crystal & symmetry & system & method & result \\
\hline
NbCoSr3O7 & #41 & - & DFT-r2SCAN & compression modulus 118 GPa \\
stillwellite-type strontium borophosphate & - & - & derived from DFT (r2SCAN) & Eg (r2SCAN starting point of G0W0) 6.28 eV \\
Rh5BaAs3 & #63 & - & r2SCAN+DMFT at 600 K with a fixed double counting & magnetic-ion contribution to the states at the poorer edge of the DMFT gap (0 if there is no gap or a wide band sets it) 0.00 % \\
V3Si2O8 & #14 & - & DFT-r2SCAN & calculated density 3.95 g cm⁻³; E_compound − E_competing phases 46 meV per atom; cohesive energy 6.27 eV/atom \\
Zn3PtLi & #198 & - & DFT-r2SCAN & compression modulus 96 GPa \\
AlCuTeS & #9 & (11-1) surface plane & DFT-r2SCAN & E_surf 0.46 J m-2 \\
GaZn2AgS4 & #82 & - & r2SCAN+rVV10 & calculated density 4.48 g cm⁻³; E_compound − E_competing phases 22 meV per atom; cohesive energy 3.51 eV/atom \\
Mn12Ge5 & #155 & - & DFT-r2SCAN & calculated density 6.78 g cm⁻³; E_compound − E_competing phases 27 meV per atom; cohesive energy 3.56 eV/atom; D(EF) 0.62 per eV per atom \\
MgCa3Te4 & #166 & - & DFT-r2SCAN & calculated band gap Eg 2.02 eV \\
Ir3Zn2Si & Cmmm & - & DFT-r2SCAN & compression modulus 250 GPa \\
Sn4Mn & #139 & nonmagnetic calculation & r2SCAN+rVV10 & calculated density 7.67 g cm⁻³; cohesive energy 3.26 eV/atom; D(EF) 0.332 per eV per atom \\
Pd8Fe3 & #12 & (31-2) surface plane & DFT-r2SCAN & vacuum work function 4.82 eV \\
In3LiAs2S2 & #115 & - & the RPA on the bulk modulus (on r2SCAN's orbitals) & B_RPA 47.8 GPa \\
NiCoTb3 & #12 & - & DFT-r2SCAN & shear modulus of elasticity 25 GPa; elastic modulus (E) 66 GPa \\
Zr2Li6O7 & #15 & - & DFT-HSE06 & calculated band gap Eg 5.76 eV \\
V3Te4Se2 & C2/m & - & r2SCAN+rVV10 & E_f -0.59 eV/atom \\